According to PBE, a sheet of GeSb2Te4 has a VBM depth below vacuum of 4.93 eV. At the MS2 level, a two-dimensional structure of PbS shows a VBM depth below vacuum of 4.52 eV. At the PBE level, a two-dimensional structure of Bi₄O₃Se₃ shows a VBM depth below vacuum of 5.78 eV. According to r2SCAN, a two-dimensional structure of ordered Cd₀.₇₅Zn₀.₂₅I₂ has a VBM depth below vacuum of 6.38 eV. At the r2SCAN level, a two-dimensional structure of InS shows a VBM depth below vacuum of 6.62 eV. According to rev-vdW-DF2, a two-dimensional structure of GeSb₂S₄ (remark: doubtful) has a VBM depth below vacuum of 5.23 eV. At the PBEsol level, a sheet of ScGe2SbS5 (-1% biaxial strain in its plane) (remark: doubtful) shows a VBM depth below vacuum of 6.43 eV. At the revPBE level, a two-dimensional structure of MoS₂ (+3% uniaxial strain along a shortest lattice vector) shows a VBM depth below vacuum of 5.75 eV. At the r2SCAN level, a two-dimensional structure of Tl₂O (-3% biaxial strain in its plane) shows a VBM depth below vacuum of 5.03 eV. At the r2SCAN level, a two-dimensional structure of AlP shows a VBM depth below vacuum of 5.55 eV. According to LDA, a two-dimensional structure of ordered MoS₁.₅Se₀.₅ (remark: doubtful) has a VBM depth below vacuum of 6.26 eV. At the PBE0@PBE level, a sheet of W2S3Se (+1% biaxial strain in its plane) (remark: doubtful) shows a VBM depth below vacuum of 6.36 eV. According to rSCAN, a two-dimensional structure of PbO (+3% uniaxial strain in its plane, at right angles to a shortest lattice vector) has a VBM depth below vacuum of 4.82 eV. According to PBEsol, a two-dimensional structure of CdSeMoO₆ (+1.5% biaxial strain in its plane) has a VBM depth below vacuum of 8.44 eV. According to HSE06, a two-dimensional structure of YI₃ has a VBM depth below vacuum of 7.31 eV. According to revTPSS, a sheet of CuBr has a VBM depth below vacuum of 5.22 eV. At the PBEsol level, a two-dimensional structure of BePTe₃ shows a VBM depth below vacuum of 4.86 eV. According to PBEsol, a two-dimensional structure of BiSbSe₃ has a VBM depth below vacuum of 5.58 eV. At the HSEsol level, a two-dimensional structure of WSSe (remark: doubtful) shows a VBM depth below vacuum of 5.53 eV. According to PBEsol, a sheet of Mo2SSe3 (+0.8% uniaxial strain along a shortest lattice vector) (remark: doubtful) has a VBM depth below vacuum of 5.34 eV. At the PBE level, a two-dimensional structure of InSbTe₃ (+0.8% biaxial strain in its plane) (remark: doubtful) shows a VBM depth below vacuum of 5.24 eV. According to PBE, a two-dimensional structure of SnCa₂Se₆O (remark: doubtful) has a VBM depth below vacuum of 6.02 eV. According to LDA, a two-dimensional structure of CuLiBr₂ (+1% uniaxial strain in its plane, at right angles to a shortest lattice vector, other dimensions held) (remark: doubtful: the reference from which the result counts may be unsound) has a VBM depth below vacuum of 5.68 eV. At the PBE level, a sheet of Sb2Se2Te (remark: doubtful) shows a VBM depth below vacuum of 5.52 eV. At the r2SCAN level, a two-dimensional structure of ordered SnS₀.₅Se₁.₅ shows a VBM depth below vacuum of 6.38 eV. According to PBEsol, a two-dimensional structure of SbInSe₂Te (+2% biaxial strain in its plane) has a VBM depth below vacuum of 5.39 eV. At the LDA level, a two-dimensional structure of BiSbI₆ (-1% uniaxial strain along a shortest lattice vector) shows a VBM depth below vacuum of 6.15 eV. According to HSE06, a two-dimensional structure of MoWSe₃Te (remark: doubtful) has a VBM depth below vacuum of 5.66 eV. At the revPBE level, a two-dimensional structure of GaSe (-1% biaxial strain in its plane) shows a VBM depth below vacuum of 5.76 eV. According to PBE, a two-dimensional structure of ordered GaTe₀.₅Se₀.₅ (+2% uniaxial strain along a shortest lattice vector, other dimensions held) (remark: doubtful) has a VBM depth below vacuum of 5.64 eV. According to r2SCAN, a sheet of BiGe2SbS5 (+2.25% biaxial strain in its plane) (remark: doubtful) has a VBM depth below vacuum of 5.79 eV. At the r2SCAN level, a sheet of TiBr3 (-0.75% uniaxial strain along a shortest lattice vector) shows a VBM depth below vacuum of 5.18 eV.